Simulation summary

At the RPBE on rescaled r2SCAN geometries level, an isolated [111] wire in vacuum, 0.96 nm in diameter, of OsAl intermetallic (No. 221) (28 atoms per repeat, as Al14Os14) (remark: not checked against measurements) shows an E − E_bulk per atom at 0 K of 0.853 eV atom⁻¹ and a (E − E_bulk)/A at 0 K (A the nominal surface area) of 2.38 J m⁻². At the PBEsol on rescaled r2SCAN geometries level, a self-supporting film (orientation (10-11), thickness 1.9 nm) of rhenium (No. 194) (18 atomic layers, both faces Re-terminated and cut 0.35 Å above the next layer) (remark: not checked against measurements) shows an E − E_bulk per atom at 0 K of 0.357 eV atom⁻¹ and a (E − E_bulk)/A at 0 K (A the nominal surface area) of 3.71 J m⁻². According to PBEsol on rescaled r2SCAN geometries, a free-standing 0.43 nm thick (10-11) film of TaSi2 (P6222) (11 atomic layers, both faces Si-terminated and cut 0.67 Å above the next Si layer) (remark: not checked against measurements) has an excess energy with respect to bulk at 0 K with diamond-cubic silicon as the reference for surplus atoms of 0.902 eV atom⁻¹ and an excess energy per unit nominal surface area at 0 K with diamond-structure silicon as the reference for surplus atoms of 2.15 J m⁻². At the RPBE on rescaled r2SCAN geometries level, an isolated [100] wire in vacuum, 0.6 nm in diameter, of ScAl intermetallic (No. 221) (5 atoms per repeat, as Al3Sc2) (remark: not checked against measurements) shows a formation energy per atom relative to the bulk compound at 0 K (chemical potential of excess atoms taken from aluminum metal) of 1.083 eV atom⁻¹ and an excess energy normalised by nominal surface area (T = 0 K, extra atoms referred to aluminum metal) of 1.33 J m⁻². According to RPBE on rescaled r2SCAN geometries, a self-supporting film (orientation (100), thickness 2.93 nm) of titanium monosilicide (No. 62) (36 atomic layers, both faces Ti-terminated and cut 0.86 Å above the next Si layer) (remark: not checked against measurements) has an E − E_bulk per atom at 0 K of 0.137 eV atom⁻¹ and a (E − E_bulk)/A at 0 K (A the nominal surface area) of 2.14 J m⁻². At the PBEsol level, a self-supporting film (orientation (100), thickness 1.21 nm) of nickel (No. 225) (7 atomic layers) (remark: not checked against measurements) shows an E − E_bulk per atom at 0 K of 0.281 eV atom⁻¹ and a (E − E_bulk)/A at 0 K (A the nominal surface area) of 2.63 J m⁻².